{"compound": "dehydrated amorphous SiO2 with strained, exposed Si sites and 1.4 free OH/nm²", "system": "O atom (in CHO2; bonded to C, and to Si of the surface) of reacted HCOOH (split into CHO2 (on Si) and H (on O)), areal coverage of 0.69 per square nanometer", "method": "r²SCAN ΔSCF on r²SCAN+rVV10 geometries", "remark": "its lab check passed, but had no case like this; one small patch, and a learned potential made the glass; the surface is metastable, as it has a lower form; other products may be lower", "oxygen 1s ionisation energy referred to the adsorbate-free surface's vacuum level after calibration against a single measured line [eV]": 539.68, "E_B(O 1s) − E_B(substrate O 1s) [eV]": 1.51, "initial-state O 1s chemical shift referenced to the substrate signal [eV]": 1.33, "screening component of the substrate-referenced oxygen 1s binding-energy shift [eV]": 0.18}
{"compound": "hydroxylated monoclinic HfO2(-111), with 2.3 terminal OH and 2.3 bridging OH per nm²", "system": "O atom (bonded to C, and to Hf of the surface; O-C 1.28 Å, O-surface Hf 2.22 Å) of intact adsorbed W(CO)6, coverage 0.76 per nm²", "method": "HSE06 ΔSCF on r²SCAN+rVV10 geometries", "remark": "its lab check passed, but had no case like this; a bond of the surface opens", "oxygen 1s ionisation energy referred to the adsorbate-free surface's vacuum level after calibration against a single measured line [eV]": 536.51, "E_B(O 1s) − E_B(substrate O 1s) [eV]": 1.32}